First-principles data

We ran DFT-r2SCAN on an O vacancy with added S near the interface of amorphous HfO2 on amorphous In2O3 (0.0 Å into the amorphous HfO2 from interface 1) (remark: one site in one model; shallow levels aren't counted; the defect moves or rebonds away from this site; includes a wider rearrangement of the stack; a more oxidized form may be more stable; its depth differs with its charge) and found that its stable charge state at the VBM of amorphous In2O3 is 6 e and its equilibrium charge state at E_F = E_C in a-In2O3 is 0.00 e.